DFT results

Sc$_{2}$In$_{4}$Te$_{3}$S$_{5}$ (Pm), strained +0.75% in shear between [100] and [010]
functional: rev-vdW-DF2
density of states within about 0.4 eV of the Fermi level: 0.332 states/eV per atom
energy relative to the unstrained cell: 0.093 meV/atom
shear stress: 0.141 GPa

Ga$_{8}$Te$_{3}$Se$_{5}$ (P3m1), +1.5% equibiaxial strain in (0001)
functional: HSE06@PBE
calculated smallest direct gap: 0.739 eV

Ru2In3Pb (Pmmm)
functional: PBEsol
volume: 21 Å³/atom

Rb4CdCo3F12 (P1)
functional: PBE+U
formation energy: -2.7 eV/atom